We ran r²SCAN on FeIr3O8 [Immm, no. 71] and found that its site magnetic moment (max.) is 3.75 μB, its μ_0M is 0.32 T, its magnitude of the spin polarization at the Fermi level is 15 % and its lowest energy among non-FM spin configurations, referenced to FM is 9 meV per magnetic atom.
We ran r²SCAN on Ca3MgO4 [Cmmm, no. 65] and found that its optical permittivity ε_opt is 3.48, its min ω_opt(Γ) is 135 cm^-1 and its highest phonon frequency at Γ with the non-analytical term correction is 608 cm^-1.
We ran r²SCAN on Mg3Ag6Zn [P4mm, no. 99] and found that its modulus of rigidity is 27 GPa and its E is 72 GPa.
We ran DD-RSH-CAM with spin-orbit coupling on RaLaAlO4 [P2_12_12_1, no. 19] and found that its calculated smallest vertical gap relative to the band gap E_g, both from DD-RSH-CAM is 0.00 eV.
When a (114)-oriented surface of CuGa3As2Te2 [P-4m2, no. 115] is calculated with r²SCAN (remark: on (114), next to Ga and Te), the r2SCAN activation energy for H2 dissociation from the gas phase is 0.864 eV, the energy of the H2 dissociation transition state with the r2SCAN functional is 0.86 eV and the r2SCAN final-state (FS) energy of H2 split into neighbouring adsorbates is 0.42 eV.
We ran r2SCAN+rVV10 on LaGa [C2/m, no. 12] and found that its crystal density is 6.68 g/cm^3, its energy above the convex hull of competing phases is -5 meV atom⁻¹, its cohesive energy (E_coh) is 4.32 eV atom⁻¹ and its density of states at the Fermi energy is 0.50 per eV per atom.
We ran r2SCAN+rVV10 on HfZr3S6 [C2/m, no. 12] and found that its magnetic moment is 0.00 Bohr magnetons per atom.
When PdGa26As27 [F-43m] is calculated with r²SCAN, the volume is 22.7 Å³ per atom.